Calculated properties

crystal; symmetry; system; method; result
rhombohedral ordered Cd0.2Zn0.8Se0.4Te0.6; No. 160; +1% strain applied along the [1-100] axis; Stillinger-Weber (force field); "energy relative to the unstrained cell 0.574 meV/atom; uniaxial stress, positive in tension 0.676 GPa"
rhombohedral Al3B2As5; No. 160; +2.4% biaxial strain parallel to (10-10), zero out-of-plane strain; MS0; "energy relative to the unstrained cell 15.42 meV/atom; mean in-plane stress, positive in tension 5.093 GPa"
tetragonal TiAu4; No. 87; +0.8% biaxial strain parallel to (110); r²SCAN+D3(BJ)-ATM; "energy relative to the unstrained cell 1.259 meV/atom; mean in-plane stress, positive in tension 1.476 GPa"
monoclinic BaAs3; No. 12; -0.8% biaxial strain parallel to (001); PET-OMAD-S (machine-learned potential); "energy relative to the unstrained cell 0.813 meV/atom; mean in-plane stress, positive in tension -0.605 GPa"